First-principles data

According to DFT-HSE06, Y$_{2}$SeS (R3m) has a ΔE$_{f}$ of -2.1 eV/atom.

At the DFT (LDA) level, HfZr2SiO8 (I-42m) (remark: doubtful: it includes the strain energy of another functional's geometry) shows a ΔE$_{f}$ of -3.7 eV/atom.